Calculated properties

Formula	System	Functional	Remark	Result
oxygen interstitial near the heterointerface of an amorphous Al2O3 film on amorphous SiO2	a-SiO2, 5.6 Å from interface 1, bonding 1 O + 1 Si (charge +1) / 2 Si (charge -2)	HSE06	one site in one model	total spin magnetization in charge state +1 1 μB; shortest bond distance from the O atom, to a neighboring O, charge state +1 1.308 Å; net atomic charge on the O atom from IAO population analysis, charge state +1 -0.17 e; largest atomic Hirshfeld spin population, on O, charge state +1 0.47 μB
Ga vacancy near the interface of SiO2 on the polar faces of GaN	5.9 Å inside GaN from its Ga-polar (0001) interface with SiO2 (interface 1), bonded to 4 N	HSE06	one site in one model; a broken-symmetry spin state	total spin magnetization in charge state +1 0.00 μB; minimum nitrogen–nitrogen separation across the vacancy in the +1 charge state 3.57 Å; largest atomic Hirshfeld spin population, on N, charge state +1 0.76 μB
near-interface O vacancy holding 2 H atoms at Al2O3 on (0001)-oriented 4H-SiC	in a-Al2O3 0.8 Å from interface 1, the Si-face 4H-SiC(0001)/a-Al2O3 interface	HSE06	one site in one model	total spin magnetization in charge state 0 0.00 μB
silicon vacancy close to the Si(001)/HfO2 interface	4.6 Å into the Si from interface 2, the lower (001) face of Si against HfO2, at a site bonded to 4 Si	HSE06	one site in one model	total spin magnetization in charge state +2 0.00 μB; minimum silicon–silicon separation across the vacancy in the +2 charge state 2.80 Å
V_N–H pair near the Si3N4/Al0.25Ga0.75N heterointerface on the polar faces	site in Al0.25Ga0.75N, distance to interface 1 = 1.4 Å, Al0.25Ga0.75N(0001) metal face next to Si3N4	HSE06	one site in one model; the passivant doesn't stay bonded at the defect; its depth differs with its charge	total spin magnetization in charge state +2 0.00 μB; minimum bond length at the H atom (H–N bond), charge state +2 1.031 Å; net atomic charge on the H atom from IAO population analysis, charge state +2 0.31 e
O vacancy with added H and F near the interface of monoclinic HfO2(001) on amorphous SiO2	interface 1, 0.7 Å deep in the monoclinic HfO2	HSE06	one site in one model	total spin magnetization in charge state +1 1 μB; largest atomic Hirshfeld spin population, on Hf, charge state +1 0.36 μB
one F atom on free-standing monolayer h-BN with a four-atom hole (one B and its three neighbours)	where the atom lands	RPBE-D3(0) on r²SCAN+rVV10 geometries	bonds of the sheet break open	total spin moment M_s 1 μB
O on the N site of a two-Si-coordinated N dangling bond near the Si3N4/Si(001) interface	depth in a-Si3N4 = 0.4 Å, relative to interface 1	HSE06	one site in one model	total spin magnetization in charge state 0 0.00 μB; minimum bond length at the O atom (O–Si bond), charge state 0 1.611 Å; net atomic charge on the O atom from IAO population analysis, charge state 0 -0.92 e